Within r2SCAN+rVV10, the reaction HfCp(NMe2)3 → C11H22HfN3* + H* (by C-H scission; HfCp(NMe2)3 = (cyclopentadienyl)tris(dimethylamido)hafnium) at a full inhibitor layer of C6H6 (bound by C6H6 → C6H6*; 2.5 per nm²), less one molecule per cell, on clean Ru(0001) (1.57 nm² cell) (remark: an unconfirmed saddle; the inhibitors move aside, over an unknown barrier) is found to have a reacting C···H separation at the transition state of 1.50 Å, a reacting H···Ru separation at the transition state of 1.67 Å and a reacting C···Ru separation at the transition state of 2.08 Å.
Within r2SCAN+rVV10, the reaction HfCp(OMe)3 → C8H13HfO3* + H* (by C-H scission; HfCp(OMe)3 = (cyclopentadienyl)trimethoxohafnium) at a full inhibitor layer of aniline (bound by aniline → C6H6N* + ½ H2; 2.0 per nm²) on clean W(110) (1.48 nm² cell) is found to have a reacting C···H separation at the transition state of 1.41 Å, a reacting H···W separation at the transition state of 1.88 Å and a reacting C···W separation at the transition state of 2.34 Å.